DFT results

## wurtzite-kesterite Cu2ZnSiS4, neutral S vacancy defect (Vac_{S}), S-rich
r2SCAN results
ΔE_f: 3.13 eV